{"formula": "trigonal Mo1 Se3 Te5 W3", "sg": "P3m1", "case": "vanadium replacing tungsten (next to 6 Se), 1-in-9 replacement", "xc": "rVV10", "calculated highest occupied to lowest unoccupied eigenvalue gap [eV]": 0.000}
{"formula": "triclinic Hg7 Se2 Te5", "sg": "P1", "case": "vanadium replacing mercury (site 5 of 7), 1-in-14 replacement", "xc": "r²SCANh", "remark": "doubtful: the moment doesn't fit the electron count, so bands are partly filled on this k-mesh", "calculated highest occupied to lowest unoccupied eigenvalue gap [eV]": 0.000, "total magnetic moment per cell [μB]": 2.5, "maximum local spin moment [μB]": 2.417}
{"formula": "tetragonal tantalum phosphide (TaP)", "sg": "I4_1md", "case": "manganese replacing tantalum, 10% Mn doping", "xc": "HSE06", "remark": "doubtful: the moment doesn't fit the electron count, so bands are partly filled on this k-mesh", "calculated highest occupied to lowest unoccupied eigenvalue gap [eV]": 0.000, "total magnetic moment per cell [μB]": 2.25, "maximum local spin moment [μB]": 3.821}
{"formula": "tetragonal Ag1 Cu1 Se4 Sn1 Zn1", "sg": "I-4", "case": "germanium replacing tin, 1-in-4 replacement", "xc": "HSE06", "calculated highest occupied to lowest unoccupied eigenvalue gap [eV]": 0.930}
{"formula": "BaAg2GeSeTe3", "sg": "P1", "case": "Cl substituting for Te (site 3 of 3), 1 in 12", "xc": "HSE06", "calculated highest occupied to lowest unoccupied eigenvalue gap [eV]": 0.000}
{"formula": "rhombohedral Fe1 La2 Na1 O6", "sg": "R-3", "xc": "DD-RSH-CAM", "calculated highest occupied to lowest unoccupied eigenvalue gap [eV]": 1.711, "maximum local spin moment [μB]": 3.644}
{"formula": "MgHg3Te4", "sg": "R3m", "xc": "r²SCAN", "calculated highest occupied to lowest unoccupied eigenvalue gap [eV]": 0.029}
{"formula": "orthorhombic As2 Ga7 P1 Sb4", "sg": "Imm2", "xc": "BEEF-vdW", "calculated highest occupied to lowest unoccupied eigenvalue gap [eV]": 0.000}
{"formula": "monoclinic Ga7 P4 Sb3", "sg": "Cm", "case": "neutral antimony antisite on the phosphorus site (site 3 of 4), 42-atom supercell", "xc": "SCAN+rVV10", "calculated highest occupied to lowest unoccupied eigenvalue gap [eV]": 0.000}
{"formula": "In7GaTe3Se5", "sg": "P3m1", "case": "P substituting for Se (site 2 of 5), 1 in 15", "xc": "rVV10", "calculated highest occupied to lowest unoccupied eigenvalue gap [eV]": 0.000}
{"formula": "monoclinic As1 F1 O1", "sg": "P2_1", "case": "neutral hydrogen interstitial defect, 36-atom supercell", "xc": "HSE06+D3(BJ)", "calculated highest occupied to lowest unoccupied eigenvalue gap [eV]": 2.515, "total magnetic moment per cell [μB]": 1, "maximum local spin moment [μB]": 0.228}
{"formula": "trigonal Ge3 Si4 Sn5", "sg": "P3m1", "xc": "HSE12s", "calculated highest occupied to lowest unoccupied eigenvalue gap [eV]": 0.000}
{"formula": "rock-salt tin selenide", "sg": "Fm-3m", "case": "phosphorus replacing tin, 1-in-16 replacement", "xc": "HSE06", "calculated highest occupied to lowest unoccupied eigenvalue gap [eV]": 0.000}
{"formula": "tetragonal ordered Ge0.2Si0.8", "sg": "I4_1/a", "case": "neutral vacant silicon site, 40-atom supercell", "xc": "PBEsol", "calculated highest occupied to lowest unoccupied eigenvalue gap [eV]": 0.000}
{"formula": "trigonal Hg1 S3 Se1 Zn3", "sg": "P3m1", "case": "silver replacing mercury (next to 4 S), 12.5% Ag doping", "xc": "PBEsol+D3(BJ)", "calculated highest occupied to lowest unoccupied eigenvalue gap [eV]": 0.000}
{"formula": "tetragonal As1 In4 P2 Sb1", "sg": "P-4m2", "case": "germanium replacing antimony, 1-in-4 replacement", "xc": "HSE06", "calculated highest occupied to lowest unoccupied eigenvalue gap [eV]": 0.000, "maximum local spin moment [μB]": 0.222}